First-principles data

The point defect Sn_In (14-fold site) in Ca₄MgIn₃ in R3̄m, no. 166 (1 in 12) was studied in r²SCAN, where its substitutional energy equals -0.42 eV.